Simulation summary

We ran r2SCAN on the point defect Ru_Sn (10-fold site) in Pt-Sn compound Pt2Sn3 (P63/mmc, hexagonal) (Ru doping level: 5.56%) and found that its density of states within about 0.4 eV of the Fermi level is 0.389 states/eV per atom.
We ran TM on Ca2Ru2O7 (calcium ruthenium oxide) (I41/amd, tetragonal) and found that its density of states within about 0.4 eV of the Fermi level is 0.678 states/eV per atom.